Computed values

Calculations on CuAgZn (space group I4mm) with r2SCAN meta-GGA yield a ρ_calc of 9.293 g/cc, an average nearest-neighbour interatomic distance of 2.574 Å, a cell length a of 2.900 Å, a c-axis lattice parameter of 10.06 Å and a ⟨d⟩ from the Zn site to its 12 NNs of 2.717 Å.